First-principles data

[PBE+D3(BJ)] ordered LiCl0.25I0.75 (P3m1): mean electron mass = 0.39 electron masses
[r2SCAN] Cd4SSe2Te (Pm), ε_biax = -1% in the (001) plane: mean electron mass = 0.11 electron masses
[vdW-DF-cx] GeSi2N4 (Pm), +2% (001) biaxial strain, out-of-plane dimension fixed: mean electron mass = 0.40 electron masses
[LDA+U] ScCu2InO4 (C2/m), -4.5% biaxial strain in the (010) plane, other dimensions held: mean electron mass = 0.50 electron masses
[PBE] Ta2NbVO10 (Pm), -1.6% biaxial strain in the (001) plane (remark: doubtful): mean electron mass = 1.56 electron masses
[GLLB-SC] ordered Hf0.75Zr0.25O2 (Pmm2), ε_biax = +2.25% in the (100) plane: mean electron mass = 1.28 electron masses
[GLLB-SC] Li2PbHfSe4 (Pmm2) (remark: doubtful): mean electron mass = 0.51 electron masses
[r²SCAN+rVV10] ZnSiO3 (Imm2), input structure: Imm2: mean electron mass = 0.36 electron masses
[PBE+D3] SnZnO2 (P4mm): mean electron mass = 0.43 electron masses
[PBEsol] Sc3GaAlN5 (Cm): mean electron mass = 0.37 electron masses
[r²SCAN+D3(BJ)] Se3Cl2 (P21/c) (remark: doubtful): mean electron mass = 0.95 electron masses
[PBEsol] YSc2In3N6 (C2/m), ε_biax = +1% in the (010) plane (remark: doubtful): mean electron mass = 0.21 electron masses
[revPBE] LaYAl2O6 (R32): mean electron mass = 1.33 electron masses
[LAK] CdSc2O4 (Fd-3m): mean electron mass = 0.40 electron masses
[PBE] Pb2HfTiO6 (Pmm2) (remark: doubtful): mean electron mass = 1.16 electron masses
[TPSS] tetragonal LiYO2: mean electron mass = 0.47 electron masses
[r2SCAN] β-Ge3N4 (P63/m), ε_biax = +1.2% in the (0001) plane: mean electron mass = 0.23 electron masses
[PBE+D3(BJ)] TiCl4 (P2/c), same cell size and shape as ZrCl4 (remark: doubtful): mean electron mass = 5.71 electron masses
[LAK] SiGeP2O (P21), ε_biax = +1% in the (010) plane: mean electron mass = 0.46 electron masses
[SCAN] Pb5SnS3Se3 (Cm) (remark: doubtful: the gap is so narrow that the bands may be inverted): mean electron mass = 0.13 electron masses
[PBE+rVV10L] Ba2ZrPbO6 (Fm-3m), ε_biax = -3% in the (001) plane: mean electron mass = 0.37 electron masses
[RPBE] ordered Ge0.5Si0.5O2 (P-421m): mean electron mass = 0.35 electron masses
[r2SCAN] Sc5AlN6 (C2/m) (remark: doubtful): mean electron mass = 0.27 electron masses
[PBE+D3] Ga3PAsSb (Imm2), +2.4% uniaxial strain along [001]: mean electron mass = 0.04 electron masses